DFT results

Cs<sub>2</sub>BaH<sub>4</sub> in I-42d, #122; r2SCAN; ρ: 4.06 g/cm^3; decomposition energy (negative if stable): 47 meV atom⁻¹; cohesive energy (E<sub>coh</sub>): 2.20 eV/atom
AgSbP<sub>14</sub> in Pnma, #62; r2SCAN; ρ: 3.08 g/cm^3; decomposition energy (negative if stable): -16 meV atom⁻¹; cohesive energy (E<sub>coh</sub>): 3.34 eV/atom
BaPt<sub>2</sub>As<sub>2</sub> in P4/mmm, #123; r2SCAN; ρ: 10.21 g/cm^3; decomposition energy (negative if stable): 139 meV atom⁻¹; cohesive energy (E<sub>coh</sub>): 4.60 eV/atom; N(E<sub>F</sub>): 0.70 per eV per atom
AuCu3-type TbAl<sub>3</sub>; r2SCAN; ρ: 5.21 g/cm^3; decomposition energy (negative if stable): 32 meV atom⁻¹; N(E<sub>F</sub>): 0.28 per eV per atom; vs lab value: TbAl3 (hexagonal): density = 5.124 g/cm³ (X-ray density)
GdNiZn in P-62m, #189; r2SCAN; ρ: 8.71 g/cm^3; decomposition energy (negative if stable): 5 meV atom⁻¹; cohesive energy (E<sub>coh</sub>): 3.76 eV/atom; N(E<sub>F</sub>): 0.69 per eV per atom
Ac2RuTl in P4/mmm; r2SCAN+rVV10; ρ: 10.72 g/cm^3; cohesive energy (E<sub>coh</sub>): 4.38 eV/atom; N(E<sub>F</sub>): 0.68 per eV per atom
SrB<sub>4</sub>N<sub>4</sub>Te in P2<sub>1</sub>/m, #11; r2SCAN+rVV10; ρ: 3.50 g/cm^3; decomposition energy (negative if stable): 55 meV atom⁻¹; cohesive energy (E<sub>coh</sub>): 6.36 eV/atom
Rh<sub>2</sub>CdGe in P4/mmm, #123; r2SCAN; ρ: 10.76 g/cm^3; decomposition energy (negative if stable): -3 meV atom⁻¹; cohesive energy (E<sub>coh</sub>): 4.36 eV/atom; N(E<sub>F</sub>): 0.33 per eV per atom